TASK run on K₂Na₂O₄Si [C2/m] (remark: doubtful) finished: hole mass (harmonic mean over directions) = 2.680 m_e
DFT-HSE06 run on WVTe4 [P-6m2] (remark: doubtful) finished: hole mass (harmonic mean over directions) = 1.307 m_e
SG4 run on KScPo2 [P63/mmc] finished: hole mass (harmonic mean over directions) = 0.231 m_e
rMGGAC run on KAlSi [P63/mmc] finished: hole mass (harmonic mean over directions) = 0.303 m_e
DFT-r2SCAN run on Cl₆HgKNaPb [R3] finished: hole mass (harmonic mean over directions) = 1.020 m_e, highest zone-centre vibration of the computed cell = 244.6 cm⁻¹, energy of mixing from K2PbHgCl6 and Na2PbHgCl6 in the R3 structure = 6.031 meV/atom
DFT-r2SCAN run on In3AlAs3Sb [Pmm2] (remark: doubtful: the gap is so narrow that the bands may be inverted) finished: hole mass (harmonic mean over directions) = 0.334 m_e
r2SCAN+D3(BJ) run on As₂Cu₂K₃Na [Pm] finished: hole mass (harmonic mean over directions) = 1.627 m_e, energy of mixing from Na2CuAs and K2CuAs in the Cmcm structure = 18.89 meV/atom
DFT-PBEsol run on LaInSe3 [P21/m] finished: hole mass (harmonic mean over directions) = 0.705 m_e, shear modulus (Hill average) = 11.78 GPa, Young's modulus (Hill average) = 32.38 GPa, Poisson's ratio (Hill average) = 0.374, longitudinal speed of sound in a polycrystal = 3.213 km/s
DFT-r2SCAN run on S₆SbScZn₂ [R3] finished: hole mass (harmonic mean over directions) = 0.841 m_e, highest zone-centre vibration of the computed cell = 338.1 cm⁻¹
DFT (LDA) run on zinc titanium nitride [I4̄2d] finished: hole mass (harmonic mean over directions) = 0.906 m_e
SOGGA11 run on AuK₃S₂ [R3̄c] (remark: doubtful) finished: hole mass (harmonic mean over directions) = 5.990 m_e
DFT-r2SCAN run on lithium perrhenate [I4̄] (remark: doubtful) finished: hole mass (harmonic mean over directions) = 3.929 m_e
SCAN+rVV10 run on Ba₂CaSe₃ [P3̄m1] finished: hole mass (harmonic mean over directions) = 0.537 m_e
r2SCAN+D4 run on GaIn₃O₈Zn₂ [R3̄m] (remark: doubtful) finished: hole mass (harmonic mean over directions) = 1.475 m_e
DFT-r2SCAN run on CdCu₂S₃SeSi [Cm] finished: hole mass (harmonic mean over directions) = 0.537 m_e
MS0 run on Li2PbGeSe3S [Cm] (remark: doubtful) finished: hole mass (harmonic mean over directions) = 0.597 m_e